{"formula": "Fe2Ge", "sg": "I4/mmm", "case": "(001) surface, 11.6 Å film", "xc": "DFT (PBEsol)", "electron work function [eV]": 4.14}
{"formula": "Zr-Zn-Ga compound Zr4ZnGa", "sg": "I422", "case": "neutral Ga-on-Zr antisite defect, 24-atom cell, from the pure elements", "xc": "hybrid DFT (HSE06)", "remark": "doubtful: it includes the strain energy of another functional's geometry", "formation enthalpy [eV]": 0.34}
{"formula": "Co-Ni-Cu compound CoNiCu2", "sg": "P-6m2", "case": "Zn dopant on a Cu site (next to 6 Cu and 6 Ni), 25% Zn", "xc": "PBEsol+DMFT", "largest long-lived d-shell local moment in the paramagnetic state [μ_B]": 1.081, "largest instantaneous d-shell moment m_inst [μ_B]": 1.676}
{"formula": "magnesium tin zinc oxide (MgSnZn2O4)", "sg": "Cm", "case": "(010) face, 5.0 Å film", "xc": "DFT (LDA)", "remark": "doubtful: it includes the strain energy of another functional's geometry", "surface formation energy [J/m^2]": 0.74}
{"formula": "Pt-Ag compound Pt3Ag2", "sg": "P-3m1", "case": "(10-11) face, 9.4 Å film", "xc": "r2SCAN+SOC", "remark": "doubtful: it includes the strain energy of another functional's geometry", "surface formation energy [J/m^2]": 1.60}
{"formula": "Ti-Ta-W compound TiTaW2", "sg": "F-43m", "case": "(110) face, 4.5 Å film", "xc": "N12", "N(E) within ~0.2 eV of EF [states/eV per atom]": 1.441}
{"formula": "ordered Zr0.75Ti0.25N", "sg": "I4/mmm", "case": "Hf dopant on a Zr site (site 1 of 2), 16.7% Hf", "xc": "TASK", "N(E) within ~0.4 eV of EF [states/eV per atom]": 0.357}
{"formula": "weberite-type Na2Te2O7", "xc": "hybrid DFT (HSE06)", "calculated bandgap [eV]": 2.64}
{"formula": "La-Y-Al compound La14YAl", "sg": "P4/mmm", "xc": "DFT (r2SCAN)", "N(E) within ~0.4 eV of EF [states/eV per atom]": 1.439}
{"formula": "PtSSe", "sg": "R-3m", "case": "isolated sheet, 1 layer", "xc": "optB88-vdW", "E_f [eV atom⁻¹]": -0.34}
{"formula": "AsOF", "sg": "P2_1/c", "case": "Ge dopant on an As site, 1 in 8", "xc": "HSE06+D3", "cell parameter a [angstrom]": 5.155, "b-axis lattice constant [angstrom]": 4.614, "unit-cell edge length c [angstrom]": 9.217, "average nearest-neighbor distance at the 3-coordinate dopant site [angstrom]": 1.772, "ΔV/V (per-atom volumes) [%]": 0.176}
{"formula": "cobalt indium oxide (Co3In2O8)", "sg": "C2/m", "case": "(110) face, 4.9 Å film", "xc": "DFT (r2SCAN)", "electron affinity (EA) [eV]": 5.26}
{"formula": "Ba-Sr-Ga compound Ba2SrGa", "sg": "P4/mmm", "xc": "MS-PBEl", "N(E) within ~0.2 eV of EF [states/eV per atom]": 0.748, "mean carrier speed at the Fermi energy [10⁵ m/s]": 3.450}
{"formula": "ordered Mg0.4Zn0.4Cd0.2O", "sg": "Imm2", "xc": "DFT (r2SCAN)", "theoretical density [g/cm^3]": 4.896, "mean nearest-neighbour distance [angstrom]": 1.989, "cell parameter a [angstrom]": 3.286, "b-axis lattice constant [angstrom]": 16.58, "unit-cell edge length c [angstrom]": 4.629, "average distance from Zn to its 4 nearest neighbors [angstrom]": 1.989}
{"formula": "L12-ordered CoPt3", "xc": "N12", "N(E) within ~0.4 eV of EF [states/eV per atom]": 1.330, "spin polarization near the Fermi level [%]": -42.56, "largest local magnetic moment (spin contribution) [μ_B]": 1.757, "experiment": "ordered moment 1.64 μB (Cu3Au type, for Co, atomically ordered)"}
{"formula": "yttrium sulfide (YS2)", "sg": "C2/m", "xc": "DFT (PBEsol)", "direction-averaged hole mass mh (harmonic mean) [m_0]": 1.065, "G_VRH [GPa]": 30.34, "Young's modulus (Voigt–Reuss–Hill average) [GPa]": 80.45, "Poisson's ratio νH in the Hill approximation": 0.326, "speed of sound (longitudinal, polycrystalline) [km s⁻¹]": 5.541}
{"formula": "Co8C3N", "sg": "C2/m", "xc": "OFR2", "remark": "doubtful: it includes the strain energy of another functional's geometry", "E_f [eV atom⁻¹]": 0.02}
{"formula": "titanium niobium antimonide (TiNb2Sb)", "sg": "P4_2/mmc", "case": "In dopant on a Sb site, 1 in 8", "xc": "r2SCAN+rVV10", "substitution energy [eV]": 1.25}
{"formula": "Mg-Zr compound MgZr2", "case": "thin (10-11)-oriented layer, about 14 Å thick", "xc": "WC", "electron work function [eV]": 3.30}
{"formula": "Zr-In compound Zr3In", "sg": "P6_3/mmc", "xc": "MACE-MPA-0 (machine-learned potential)", "bulk elastic modulus [GPa]": 98}
{"formula": "calcium gold antimonide (Ca6AuSb2)", "case": "thin (10-10)-oriented layer, about 14 Å thick (on the ordered crystal's own axes), with Sr for the outermost Ca", "xc": "hybrid DFT (HSE06)", "calculated bandgap [eV]": 0.00}
{"formula": "potassium cadmium tin sulfide (K2CdSnS4)", "sg": "I-42m", "case": "(001) face, 10.1 Å film", "xc": "hybrid DFT (HSE06)", "surface formation energy [J/m^2]": 0.79}
{"formula": "ordered Mg0.25Cd0.5Zn0.25Te", "sg": "Cm", "xc": "DFT (LDA)", "remark": "doubtful: it includes the strain energy of another functional's geometry", "E_f [eV atom⁻¹]": -0.47}
{"formula": "Mn-Co compound MnCo5", "sg": "P4/mmm", "xc": "TASK", "N(E) within ~0.2 eV of EF [states/eV per atom]": 0.718, "spin polarization near the Fermi level [%]": -66.33, "largest local magnetic moment (spin contribution) [μ_B]": 3.366}
{"formula": "La3Au4Sn2", "sg": "C2/m", "case": "(010) surface, 4.7 Å film", "xc": "HSE03", "remark": "doubtful", "N(E) within ~0.2 eV of EF [states/eV per atom]": 0.426}
{"formula": "CaAlGaB2O7", "sg": "R3c", "xc": "MACE-MPA-0 (machine-learned potential)", "bulk elastic modulus [GPa]": 98}
{"formula": "barium tin niobium oxide (BaSnNb2O8)", "sg": "C2/m", "case": "(110) face, 10.0 Å film", "xc": "DFT (r2SCAN)", "calculated direct band gap [eV]": 4.290}
{"formula": "Sc-Pt-Ga compound Sc2Pt2Ga", "sg": "Immm", "xc": "MACE-MPA-0 (machine-learned potential)", "volume [A^3/atom]": 18.6}
{"formula": "Ca-Y-Ni compound Ca3YNi8", "sg": "Cm", "xc": "hybrid DFT (HSE06)", "N(E) within ~0.4 eV of EF [states/eV per atom]": 0.507}
{"formula": "nickel indium nitride (Ni6In2N)", "sg": "Fm-3m", "case": "(111) face, 8.7 Å film", "xc": "N12", "electron work function [eV]": 4.45}
{"formula": "Pt-Ag-Cu compound PtAgCu6", "sg": "P4/mmm", "case": "neutral Pt-on-Ag antisite defect, 32-atom cell, from the pure elements", "xc": "MS0", "remark": "doubtful: it includes the strain energy of another functional's geometry", "formation enthalpy [eV]": -0.91}
{"formula": "MgSnPAs", "sg": "I2_12_12_1", "case": "S dopant on an As site, 1 in 8", "xc": "hybrid DFT (HSE06)", "calculated largest gap near EF [eV]": 1.236, "calculated electronic gap between occupied and empty levels [eV]": 0.000}